{"formula": "Cl transfer from adsorbed SiCl3OC(CH3)(CHC(CH3)(O)) to the Si-terminated PtSi(011) surface (lattice constants b < a < c) to give SiCl2OC(CH3)(CHC(CH3)(O))* and Cl*", "xc": "optB88-vdW//rev-vdW-DF2", "remark": "the same calculation in rev-vdW-DF2 missed its lab check", "TS energy vs. gas-phase reactant [eV]": -1.80}
{"formula": "decomposition of surface-bound Si2H6 to surface-bound SiH3SiH2 and H on Rh(111) with 6.0 coadsorbed Cl atoms per nm²", "case": "1.01 nm² surface supercell", "xc": "optB88-vdW//rev-vdW-DF2", "remark": "the same calculation in rev-vdW-DF2 missed its lab check on clean surfaces' barriers; the saddle has no imaginary mode on a rigid slab; the saddle is mainly another motion than the bond's breaking", "TS energy vs. gas-phase reactant [eV]": -0.42}
{"formula": "SiH2F2(ads) → SiH2F(ads) + F(ads) on the Ir(111) surface", "xc": "optB88-vdW//rev-vdW-DF2", "remark": "the same calculation in rev-vdW-DF2 missed its lab check; it probably has a faster way to split; only an estimate, as no saddle converged; a reactant or product has no intact minimum", "TS energy vs. gas-phase reactant [eV]": -0.19}
{"formula": "reaction HI* → H* + I* on Al-terminated θ-CuAl2(001) precovered with 13.7 O per nm²", "case": "1.46 nm² surface supercell", "xc": "r2SCAN+rVV10//rev-vdW-DF2", "remark": "the same calculation in rev-vdW-DF2 missed its lab check on clean surfaces' barriers; the layer has a lower arrangement that the search missed; the barrier may be far too high, as the path may not begin at the reactant's lowest pose; the saddle has no imaginary mode on a rigid slab; the surface itself rearranges; counts from the reactant's rearranged layer; the top may be too high, as its layer is in a higher form than the reactant's; may include a further rebuilding of the surface; the saddle is mainly another motion than the bond's breaking", "TS energy vs. gas-phase reactant [eV]": 0.97}
{"formula": "elementary step TiI4* → TiI3* + I* over the silicon-terminated (021) facet of C49-phase TiSi2 (axis convention a < c < b)", "xc": "RPBE//rev-vdW-DF2", "remark": "the saddle has no imaginary mode on a rigid slab; the surface itself rearranges; it probably has a faster way to split", "TS energy vs. gas-phase reactant [eV]": -0.09}
{"formula": "the reaction AlH2F* → AlHF* + H* on Al-terminated γ-TiAl(110)", "xc": "RPBE//rev-vdW-DF2", "TS energy vs. gas-phase reactant [eV]": -1.39}
{"formula": "reaction Ru(cymene)(tmm)* → Ru(cyclo[C(CH(CH3)2)CHCHC(CH2)CHCH])(tmm)* + H* on Ru(0001)", "case": "cymene: p-cymene, tmm: trimethylenemethane", "xc": "RPBE//rev-vdW-DF2", "TS energy vs. gas-phase reactant [eV]": 1.42}
{"formula": "the reaction MoO2Cl2* → MoO2Cl* + Cl* on Mo(110) precovered with 10.7 Si per nm²", "case": "1.12 nm² cell", "xc": "r2SCAN+rVV10//rev-vdW-DF2", "remark": "the same calculation in rev-vdW-DF2 missed its lab check on clean surfaces' barriers", "TS energy vs. gas-phase reactant [eV]": -2.37, "ETS(covered) − ETS(clean), both relative to the gas phase [eV]": 2.68}
{"formula": "reaction MoH2Cp2* → MoH2(cyclo[CCHCHCHCH])(Cp)* + H* on Si-terminated tetragonal MoSi2(112) precovered with 15.7 Si per nm²", "case": "1.65 nm² surface supercell", "xc": "rev-vdW-DF2", "remark": "this method missed its lab check on clean surfaces' barriers; the barrier may be far too high, as the path may not begin at the reactant's lowest pose; the surface itself rearranges; the layer rearranges into a lower form than its reference; the search may have missed a lower arrangement of the layer; the layer is metastable", "TS energy vs. gas-phase reactant [eV]": 0.36}
{"formula": "Si2H6* → SiH3SiH2* + H* on Ru/Si-terminated RuSi(110) with the CsCl structure", "xc": "RPBE//rev-vdW-DF2", "remark": "it probably has a faster way to split", "TS energy vs. gas-phase reactant [eV]": -1.20}
{"formula": "the reaction RuO4* → RuO3* + O* on Al-terminated RuAl(100) precovered with 22.3 Ru per nm²", "case": "1.07 nm² cell", "xc": "rev-vdW-DF2", "remark": "this method missed its lab check on clean surfaces' barriers; the surface itself rearranges; the layer rearranges into a lower form than its reference; the layer is metastable", "TS energy vs. gas-phase reactant [eV]": -7.58, "ETS(covered) − ETS(clean), both relative to the gas phase [eV]": -0.45}
{"formula": "Ni(CO)4* dissociation to Ni(CO)3* and CO* on Al–Ni-terminated NiAl(110) with an adlayer of 12.8 Al atoms nm⁻²", "case": "0.94 nm² surface supercell", "xc": "RPBE//rev-vdW-DF2", "remark": "the saddle has no imaginary mode on a rigid slab; the surface itself rearranges", "TS energy vs. gas-phase reactant [eV]": 1.67}
{"formula": "splitting of surface-bound SiH3OC(CH3)(CHC(CH3)(O)) into surface-bound acac and SiH3 fragments on the RhSi(011) slab terminated by silicon (structure type MnP, cell edges b < a < c)", "case": "acac: acetylacetonate", "xc": "optB88-vdW//rev-vdW-DF2", "remark": "the same calculation in rev-vdW-DF2 missed its lab check; DFT didn't follow the whole path", "TS energy vs. gas-phase reactant [eV]": -1.14}
{"formula": "the reaction Mo((CH3)3CN)2(N(CH3)2)2* → Mo(CH3C(CH2)(CH3)N)((CH3)3CN)(N(CH3)2)2* + H* on Si-terminated Mo3Si(110)", "xc": "RPBE//rev-vdW-DF2", "TS energy vs. gas-phase reactant [eV]": 1.88}
{"formula": "amidinate ligand loss Al(Me-amd)I2* → AlI2* + Me-amd* on mixed Al/Ir-terminated IrAl(110)", "case": "Me-amd: N,N'-dimethylacetamidinate", "xc": "RPBE//rev-vdW-DF2", "TS energy vs. gas-phase reactant [eV]": -0.33}
{"formula": "*N2H4 → *NH2NH + *H on the Hf/N-terminated HfN(100) facet", "xc": "RPBE//rev-vdW-DF2", "remark": "the barrier may be too low, as DFT didn't follow the whole path", "TS energy vs. gas-phase reactant [eV]": 0.10}